Crystal & Space group & System & Theory & Remark & Result \\
\hline
BaCF & C2/m & - & r2SCANh & - & calculated band gap 4.40 eV \\
CuZn4O5 & Immm & - & MACE-MPA-0 (machine-learned potential) & - & volume 10.1 Å³ per atom \\
CdAl$_{7}$ & Fm$\bar{3}$m & - & MACE-MPA-0 (machine-learned potential) & - & longitudinal speed of sound in a polycrystal 5.551 km/s; transverse speed of sound in a polycrystal 2.558 km/s; elastic Debye temperature 331.2 K \\
C$_{7}$H$_{8}$Se & P2$_{1}$ & at p = 1 GPa & r2SCAN+D3(BJ) & - & volume 9.7 Å³ per atom \\
LiO2I & Cmcm & - & DD-RSH-CAM & - & calculated smallest direct gap 4.096 eV \\
Zr$_{2}$NiGeSi & C2/m & +2.4% equibiaxial strain in (001) & HSE06 & - & volume 16.8 Å³ per atom \\
K2TaNbO6 & Cm & +2% uniaxial strain along [001], other dimensions held & PBEsol & without LO-TO splitting & top optical phonon 816 cm⁻¹ \\
Au$_{5}$Zn$_{3}$ & P4/mmm & - & HSE06 & - & energy of formation -0.21 eV per atom \\
Rb$_{2}$GeClBr$_{5}$ & I4mm & - & CAM-B3LYP & - & calculated band gap 4.83 eV \\
HfSnO4 & P4/nmm & - & PBEsol & - & energy of formation -2.57 eV per atom \\
TaNbW$_{6}$ & Cmmm & - & PET-OMAD-S (machine-learned potential) & - & bulk modulus 262 GPa \\
AuSnSb & P2$_{1}$3 & - & r2SCAN & - & energy of formation -0.11 eV per atom \\
FePdF$_{6}$ & R$\bar{3}$ & - & LDA & - & net moment 0.50 μB per atom \\
Al6Sn5 & R-3c & - & r2SCAN & - & elastic constant C13 29.52 GPa; elastic constant C33 125.6 GPa; elastic constant C44 33.14 GPa; Poisson's ratio (Hill average) 0.230; longitudinal speed of sound in a polycrystal 4.805 km/s; transverse speed of sound in a polycrystal 2.845 km/s \\
Fe2Rh5Pt & I4/mmm & +3% biaxial strain in the (001) plane & PET-OMat-S (machine-learned potential) & - & volume 14.2 Å³ per atom \\
Ba$_{2}$IrAu & R3m & +2.4% equibiaxial strain in (0001) & HSE06 & - & calculated band gap 0.00 eV \\
Ca$_{2}$Ru$_{2}$Zn & Immm & - & vdW-DF3-opt2 & - & density of states within about 0.2 eV of the Fermi level 0.391 states/eV per atom \\
Ti$_{2}$Cr$_{6}$C$_{4}$AsP$_{3}$ & Cm & in the Ti$_{2}$V$_{6}$C$_{4}$AsP$_{3}$ lattice & HSE12s & - & calculated band gap 0.00 eV \\
FeRhPd$_{2}$ & P4/mmm & - & LDA & - & density of states within about 0.2 eV of the Fermi level 0.997 states/eV per atom; mean Fermi velocity 3.153 10⁵ m/s; spin polarisation near the Fermi level -7.00 %; largest spin moment on one atom 3.063 μB \\
Cr$_{2}$OSBr$_{2}$ & Pmmn & - & r2SCAN+rVV10 & - & energy of formation -1.35 eV per atom \\
Ba2PbO2S2 & P21/m & - & r2SCAN & - & mean electron mass 0.47 electron masses \\
SrIr2B2 & Fddd & - & OFR2 & - & density of states within about 0.2 eV of the Fermi level 0.174 states/eV per atom \\
InCu$_{2}$SnBi & C2/m & - & r2SCAN & - & density of states within about 0.2 eV of the Fermi level 0.338 states/eV per atom \\
Ru$_{3}$Te$_{4}$ & R$\bar{3}$m & - & rev-vdW-DF2 & - & volume 23.2 Å³ per atom \\